DFT results

When SrCu2SiS4 [I-42m] is calculated with DFT (PBEsol) (remark: doubtful), the electron effective mass is 0.50 m₀.
When KAuS₂ [P4/mbm] is calculated with DFT-LDA, the electron effective mass is 0.66 m₀.
When Ga5N3O3 [Pmm2] is calculated with r2SCAN meta-GGA, the electron effective mass is 0.24 m₀.
When Ba5SrSSe3Te2 [Cm] is calculated with vdW-DF-C09 (remark: doubtful), the electron effective mass is 0.37 m₀.
When MnGe₄S₂Se₃ [R3m] is calculated with r2SCAN meta-GGA (remark: not the ground state), the electron effective mass is 0.45 m₀.
When InGa3BAs5 [Cm] is calculated with r2SCAN+D3(BJ)-ATM, the electron effective mass is 0.09 m₀.
We ran mBEEF on ordered Cd₀.₈Mg₀.₂Se₀.₈Te₀.₂ [Imm2] and found that its electron effective mass is 0.14 m₀.
When SnHfSiGeO₇ [P1] is calculated with optPBE-vdW, the electron effective mass is 1.47 m₀.
We ran TASK on RbYSeTe [R3m] and found that its electron effective mass is 0.59 m₀.
We ran DFT (PBEsol) on magnesium indium telluride [P-42m] and found that its electron effective mass is 0.12 m₀.
We ran AK13 on ordered CdS₀.₄Se₀.₄Te₀.₂ [R3m] and found that its electron effective mass is 0.23 m₀.
When SrCaW2O8 [I-4] is calculated with SCAN+rVV10 (remark: doubtful), the electron effective mass is 3.57 m₀.
We ran HSE06+D3(BJ) on SbAsS₂F₂ [Pmn2₁] and found that its electron effective mass is 0.46 m₀.
When BaCdO₂ [P3₁21] is calculated with BEEF-vdW, the electron effective mass is 0.42 m₀.
We ran SCAN+rVV10 on Mg4Te3S [Cm] and found that its electron effective mass is 0.28 m₀.
When Pb₃Hg₂ZnS₆ [P3m1] is calculated with DFT-LDA, the electron effective mass is 0.15 m₀.
When Ba₃NF₃ [Pm-3m] is calculated with r2SCAN+D3(BJ), the electron effective mass is 0.50 m₀.
We ran BEEF-vdW on LiTiPdTl [F-43m] and found that its electron effective mass is 1.44 m₀.
We ran r2SCAN meta-GGA on ordered Sr₀.₅Ca₀.₅Te₃ [P-4] and found that its electron effective mass is 0.32 m₀.
We ran r2SCAN meta-GGA on Sr₃Ca₃GeS₈ [R-3m] and found that its electron effective mass is 0.37 m₀.
When SrPdBi₂O₆ [R3] is calculated with BEEF-vdW, the electron effective mass is 1.40 m₀.
We ran r2SCAN meta-GGA on K₂PdPt₂Te₄ [Fmmm] and found that its electron effective mass is 0.50 m₀.
We ran DFT (PBEsol) on RbAgS [P4/nmm] and found that its electron effective mass is 0.18 m₀.
When ordered Mg₀.₅Cd₀.₅CN₂ [R-3m] (superlattice period 1 + 1) is calculated with TASK, the electron effective mass is 0.95 m₀.
We ran GFN1-xTB (tight binding) on B₅N₃P₂ [Imm2] and found that its electron effective mass is 0.87 m₀.
When barium indate [I-42m] is calculated with DFT (PBEsol), the electron effective mass is 0.33 m₀.
We ran r2SCAN meta-GGA on HgCd5Se2Te4 [P3m1] and found that its electron effective mass is 0.06 m₀.
We ran DFT (PBEsol) on CaCu2O4 [Pmna] (remark: doubtful) and found that its electron effective mass is 1.30 m₀.
When HfAuAl [F-43m] is calculated with DFT (PBEsol), the electron effective mass is 0.31 m₀.
When Ca₂PbWO₆ [C2/m] is calculated with OFR2, the electron effective mass is 0.47 m₀.
When MgAg₂SiS₄ [I-4] is calculated with DFT (PBEsol), the electron effective mass is 0.22 m₀.
When YBO₂S [Cmc2₁] is calculated with r2SCAN+D3(BJ), the electron effective mass is 1.93 m₀.